## W$_2$Se$_3$Te [No. 11]
PBE+D3(BJ) results
reciprocal of the direction-averaged inverse hole effective mass: 0.971 mₑ

## TiAl$_2$, (010) surface slab, about 12 Å thick, with Co for the outermost Al
GGA-PBEsol results
electronic DOS in a window of about ±0.2 eV centered on the Fermi energy: 0.957 states/eV per atom

## Al4Ni3Ag [R-3m]
EAM (force field) results
remark: doubtful: it relaxed to a cell whose proportions differ from the given one's by over 8%
G$_{Hill}$: 38.38 GPa
Hill-averaged Young's modulus: 103.0 GPa
C11: 166.5 GPa
C12: 81.92 GPa
C13: 74.24 GPa
C33: 185.5 GPa

## FeNbO$_4$ [No. 65], under +2% of biaxial strain in the (001) plane ({001} on the underlying tetragonal axes)
GGA-PBE results
remark: not the ground state; doubtful
electronic DOS in a window of about ±0.4 eV centered on the Fermi energy: 0.300 states/eV per atom
spin polarization P close to the Fermi level: -19.09 %

## MnWSi2 [Amm2], (010) surface, 4.5 Å film
GGA-PBEsol results
remark: doubtful
average distance from each atom to its closest neighbor: 2.290 Å
separation of the film's two opposite outermost atomic planes: 3.740 Å
shortest interatomic distance d$_{min}$: 1.969 Å

## Ag$_4$Sb$_4$Se$_7$S [No. 160]
PET-OMat-S (machine-learned potential) results
cell volume per atom: 23.9 Å³/atom

## BN, Se substituting for N in a sheet, 1 in 16
GGA-PBE results
remark: doubtful
E$_{vac}$ − E$_{VBM}$: 2.78 eV

## MgF$_2$ [No. 74], Zn at the Mg position (ZnMg), 1 in 8
GGA-PBE results
substitution energy: 3.69 eV

## Cu3Au-type HfRh$_3$
optB88-vdW results
electronic DOS in a window of about ±0.2 eV centered on the Fermi energy: 0.894 states/eV per atom
mean Fermi speed: 4.288 10⁵ m/s

## NaLi3Ta2Nb2O12 [Cm]
SevenNet-0+D3(BJ) (machine-learned potential) results
E$_f$: -2.46 eV per atom

## Co$_6$Ni$_2$SiGe$_3$ [No. 6]
MACE-MPA-0 (machine-learned potential) results
G$_{Hill}$: 77.93 GPa
Hill-averaged Young's modulus: 206.9 GPa
frequency of the highest optical mode at Γ in the computed cell: 341.7 cm⁻¹
mixing energy relative to Co$_3$NiGe$_2$ and Co$_3$NiSi$_2$ in the Pm structure: 7.476 meV per atom
ν$_{VRH}$: 0.327
longitudinal sound speed in the polycrystalline material: 5.905 km/s

## antifluorite Mg$_2$Ge [No. 225]
PBEsol+D3(BJ) results
cell volume per atom: 20.7 Å³/atom

## (10$\bar{1}$0)-oriented 2H-SiC surface, 10.7 Å film, hydrogen-capped
RPBE results
E$_{vac}$ − E$_{VBM}$: 4.90 eV

## CdSe, (10$\bar{1}$0) surface slab, about 8 Å thick, with Te for the outermost Se
rVV10 results
E$_{vac}$ − E$_{VBM}$: 5.16 eV

## (11$\bar{2}$0)-oriented MgZn$_2$Te$_3$ surface [No. 156], 4.4 Å film
vdW-DF-cx results
conduction band minimum below the vacuum level: 2.74 eV

## AgO [P42/mmc]
GGA-PBE results
electronic DOS in a window of about ±0.4 eV centered on the Fermi energy: 0.497 states/eV per atom

## Al2BAs3 [P3m1], Si substituting for As (next to 1 B), 1 in 12
GGA-PBE results
substitution energy: 1.35 eV

## InGaAsSb [No. 160]
r²SCAN results
electronic DOS in a window of about ±0.4 eV centered on the Fermi energy: 0.082 states/eV per atom

## AlCu [No. 166]
DFT-LDA results
electronic DOS in a window of about ±0.2 eV centered on the Fermi energy: 0.308 states/eV per atom
mean Fermi speed: 9.692 10⁵ m/s

## (110)-oriented CuSn$_4$ surface [No. 68], 5.6 Å film
DFT-LDA results
remark: doubtful: it includes the strain energy of another functional's geometry
γ$_{surf}$: 0.55 J/m²

## (010)-oriented NbAs$_2$ surface [No. 12], 3.4 Å film
GGA-PBE results
average distance from each atom to its closest neighbor: 2.460 Å
separation of the film's two opposite outermost atomic planes: 3.467 Å
shortest interatomic distance d$_{min}$: 2.438 Å

## Ge$_7$Si$_5$ [No. 8], neutral Si vacancy (VSi) (site 4 of 5), 36-atom cell
r²SCAN results
remark: doubtful: the moment doesn't fit the electron count, so bands are partly filled on this k-mesh
net magnetic moment of the simulation cell (spin only): 0.562 μ_B
max. atomic spin moment m$_s$: 0.096 μ_B

## HfZrSn$_2$S$_8$ [No. 156], neutral H interstitial defect (H$_{\mathrm{i}}$), 36-atom cell, from the pure elements
PBE+D3(BJ) results
formation energy E$_f$: 0.60 eV

## Sb$_4$S$_3$Te$_3$, 2D sheet
PBE+D3 results
remark: doubtful
conduction band minimum below the vacuum level: 5.09 eV

## AlBN$_2$, 2D sheet
DFT-LDA results
conduction band minimum below the vacuum level: 2.18 eV

## SnPtS2Se2 [Pm]
r2SCAN+rVV10 results
computed width of the largest electronic gap close to E$_F$: 0.850 eV
computed gap between the highest occupied and lowest unoccupied levels: 0.850 eV

## HfS$_2$, 2D sheet
GGA-PBE results
mean in-plane stiffness (2D Young's modulus): 84.36 N/m

## Ga$_2$Al$_3$Sb$_5$ [No. 5], Cd at the Ga position (CdGa), 1 in 6
r²SCAN results
remark: doubtful
substitution energy: 0.73 eV

## θ-Al2O3 [C2/m], (100) surface, 17.4 Å film
DFT-LDA results
conduction band minimum below the vacuum level: 2.96 eV
experiment: Al2O3 (phase not stated): electron affinity 1.35 eV

## Ga2AlPAs2 [I-4m2]
PET-OMAD-S (machine-learned potential) results
E$_f$: -0.37 eV per atom

## (100)-oriented SnO$_2$ surface [No. 87], 5.4 Å film
PBE+D3 results
conduction band minimum below the vacuum level: 7.04 eV
experiment: SnO2 (P42/mnm): electron affinity 4.3 eV

## AlIn$_3$P$_2$As$_2$ [No. 1]
RPBE results
reciprocal of the direction-averaged inverse hole effective mass: 0.165 mₑ